Computed values

Task: estimate the DFT-r2SCAN result for BaSi2-type SrGe<sub>2</sub>.
Answer: formation energy -0.56 eV atom⁻¹

Q: What does DFT-HSE06 give for B<sub>2</sub>SbAs [I-42d, No. 122]?
A: The formation energy is 0.13 eV atom⁻¹.

Task: estimate the r2SCAN+rVV10 result for LiHoF4 [Pmma].
Answer: formation energy -3.99 eV atom⁻¹

Q: What does DFT-r2SCAN give for Zn<sub>5</sub>Cu<sub>6</sub>Ir<sub>6</sub>Gd<sub>2</sub> [R-3m, No. 166]?
A: The formation energy is -0.30 eV atom⁻¹.

Task: estimate the r2SCAN+U result for FeCoCsF<sub>7</sub> [P4mm, No. 99].
Answer: formation energy -2.56 eV atom⁻¹

Task: estimate the DFT-r2SCAN result for Ca6MgHg2 [P-62m].
Answer: formation energy -0.26 eV atom⁻¹

Q: What does r2SCAN+rVV10 give for KCu3S2 [C2/m]?
A: The formation energy is -0.57 eV atom⁻¹.

Q: What does r2SCAN+U give for FeLa<sub>3</sub>O<sub>5</sub> [C2/m, No. 12]?
A: The formation energy is -3.12 eV atom⁻¹.

Q: What does optB86b-vdW give for RhSBr [Pmmn]?
A: The formation energy is -0.48 eV atom⁻¹.

When MoLi2O4 (R-3) is measured, the formation enthalpy is -363.36 kcal/mol (298 K).
Task: estimate the DFT-r2SCAN result for MoLi<sub>2</sub>O<sub>4</sub> [C2, No. 5].
Answer: formation energy -2.29 eV atom⁻¹

Q: What does DFT-PBE give for SnPtS [Pca2<sub>1</sub>, No. 29]?
A: The formation energy is -0.57 eV atom⁻¹.

Q: What does DFT-r2SCAN give for SnSrK<sub>2</sub>I<sub>6</sub> [C2, No. 5]?
A: The formation energy is -1.41 eV atom⁻¹.